First-principles data

According to PBEsol, a (100)-oriented surface of Au2Cu2InSn in No. 107 (t_film = 6.0 Å) has a mean NN distance of 2.651 Å, a film thickness (nucleus to nucleus) of 4.156 Å and a minimum interatomic distance of 2.579 Å.